Cs2Tl2MnCl6 (C2/m) by r2SCAN+U+rVV10 shifted to the HSE06 gap => n∞ 1.80, optical permittivity ε_opt 3.23, refractive index at 589 nm 1.84, Δn (long-wavelength limit) 0.033, Δn(589 nm) 0.036, Abbe number (νd) 27
Cs3RbNp2Se6 (C2/m) by HSE06 => calculated energy gap 1.75 eV
HfPdPtIn (F-43m) by r2SCAN => interband part of Im ε(ω) at a photon energy of 3 eV 9.0, interband part of Im ε(ω) at a photon energy of 5 eV 12
BaNiCuGe2 (I-4m2) by r2SCAN => electron occupation of the 5p subshell per barium atom 6.0, centre of gravity of the occupied Ba 5p states with respect to the Fermi energy -13.57 eV, electron occupation of the 3d subshell per nickel atom 8.9, centre of gravity of the occupied Ni 3d states with respect to the Fermi energy -1.92 eV, electron occupation of the 3d subshell per copper atom 9.7, centre of gravity of the occupied Cu 3d states with respect to the Fermi energy -3.62 eV